{"compound": "neutral Se atom interacting with a neutral Zr atom in vacuum", "system": "lowest state found, referenced to the free atoms", "method": "scalar-relativistic ωB97M-V", "remark": "not checked against measurements", "interatomic potential energy U(r) at r = 0.7 Å [eV]": 652.2, "interatomic potential energy U(r) at r = 0.8 Å [eV]": 400.6, "interatomic potential energy U(r) at r = 0.9 Å [eV]": 257.8, "interatomic potential energy U(r) at r = 1 Å [eV]": 169.3, "interatomic potential energy U(r) at r = 1.1 Å [eV]": 112.0, "interatomic potential energy U(r) at r = 1.2 Å [eV]": 73.89}
{"compound": "neutral Tc atom interacting with a neutral Ba atom in vacuum", "system": "lowest state found, referenced to the free atoms", "method": "scalar-relativistic CCSD(T)", "remark": "not checked against measurements", "interatomic potential energy U(r) at r = 1.5 Å [eV]": 28.30, "interatomic potential energy U(r) at r = 1.6 Å [eV]": 17.12, "interatomic potential energy U(r) at r = 1.8 Å [eV]": 5.350}
{"compound": "neutral Ti atom interacting with a neutral Zn atom in vacuum", "system": "lowest state found, referenced to the free atoms", "method": "scalar-relativistic MP2", "remark": "not checked against measurements", "interatomic potential energy U(r) at r = 1.1 Å [eV]": 55.28, "interatomic potential energy U(r) at r = 1.2 Å [eV]": 36.19, "interatomic potential energy U(r) at r = 1.3 Å [eV]": 24.33, "interatomic potential energy U(r) at r = 1.4 Å [eV]": 16.55, "interatomic potential energy U(r) at r = 1.5 Å [eV]": 11.47, "interatomic potential energy U(r) at r = 1.6 Å [eV]": 8.280}
{"compound": "neutral Ne atom interacting with a neutral Al atom in vacuum", "system": "lowest state found, referenced to the free atoms", "method": "scalar-relativistic ωB97M-V", "remark": "not checked against measurements", "interatomic potential energy U(r) at r = 0.1 Å [eV]": 9784.8, "interatomic potential energy U(r) at r = 0.15 Å [eV]": 5087.2, "interatomic potential energy U(r) at r = 0.2 Å [eV]": 3061.1, "interatomic potential energy U(r) at r = 0.25 Å [eV]": 1958.7, "interatomic potential energy U(r) at r = 0.3 Å [eV]": 1299.5, "interatomic potential energy U(r) at r = 0.35 Å [eV]": 892.4}